formula	space group	functional	remark	magnetization M [μ_B/atom]
B<sub>4</sub>Cr<sub>5</sub>	Pnma, orthorhombic	DFT-r2SCAN	the magnetic order is undecided	0.00
BFeSe<sub>3</sub>	Pnma, orthorhombic	r2SCAN+rVV10	-	0.00
BMnO<sub>3</sub>	C2/c, monoclinic	r2SCAN+U	-	0.80
Ca2TaTe4	Immm	DFT-r2SCAN	the magnetic order is undecided	0.14